r2SCAN meta-GGA gives Zn2Ti Laves phase a magnetic moment of 0.46 μ_B/atom. GGA-PBE predicts that AlW4C5 [P6_3/mmc] has a magnetic moment of 0.00 μ_B/atom. r2SCAN+U+rVV10 predicts that PdFe2Cl8 [C2/m] has a magnetic moment of 0.00 μ_B/atom. GGA-PBE gives NiMn3P4 [Pm] a magnetic moment of 0.00 μ_B/atom. r2SCAN+rVV10 gives La3Li3As4 [I-43d] a magnetic moment of 0.00 μ_B/atom. r2SCAN meta-GGA predicts that pyrochlore Ti2La2O7 [Fd-3m] has a magnetic moment of 0.00 μ_B/atom. r2SCAN meta-GGA gives CaLiP [F-43m] a magnetic moment of 0.00 μ_B/atom. r2SCAN meta-GGA predicts that NiCo3Mn2Si2 [P4/nmm] has a magnetic moment of 1.29 μ_B/atom.